Calculations on Ca2HfRuO6 (space group C2/m) with GGA-PBE yield a mean distance from the Ca site to its 12 nearest neighbours of 2.820 Å.
With GGA-PBE, we obtain for CaLuAl4Ge4 (space group P2/m) a mean distance from the Ca site to its 12 nearest neighbours of 3.237 Å.